Computed values

Q: What does LDA give for the (100) facet of Cs$_2$TiBr$_5$I (#107) (film 7.7 angstroms in thickness)?
A: The electron affinity (EA) is 4.97 eV.

Task: estimate the PBEsol result for the (001) facet of Li$_3$Ba$_2$TaN$_4$ (#15) (film 19.2 angstroms in thickness).
Answer: electron affinity (EA) 1.35 eV

Task: estimate the HSE12 result for the (11-20) surface of NaLi2LaP2 (P-3m1) (8.6 Å film).
Answer: electron affinity (EA) 2.22 eV

Q: What does PBEsol give for a two-dimensional structure of VSe$_2$H?
A: The electron affinity (EA) is 4.29 eV.